Computed values

r²SCAN+rVV10 run on C26H28Cl2CuN4O8 [P-1] finished: H–O nearest-neighbor distance = 1.02 Å, H–C nearest-neighbor distance = 1.08 Å, C–O nearest-neighbor distance = 1.22 Å, N–C nearest-neighbor distance = 1.33 Å, Cu–O nearest-neighbor distance = 1.96 Å, Cu–Cl nearest-neighbor distance = 2.28 Å